Simulation summary

Task: estimate the rev-vdW-DF2 result for adsorbed SiOC(CH₃)(CHC(CH₃)(O)) on Pt(111) (remark: some starts fell apart, so it may be short-lived).
Answer: shortest O–Pt bond length between adsorbate and surface 2.19 angstrom, shortest C–Pt bond length between adsorbate and surface 2.12 angstrom, shortest Si–Pt bond length between adsorbate and surface 2.26 angstrom, longest intra-adsorbate C-C bond length 1.52 angstrom, max. C-O bond length (adsorbate) 1.46 angstrom and length of the O–Si bond in the adsorbed state 1.66 angstrom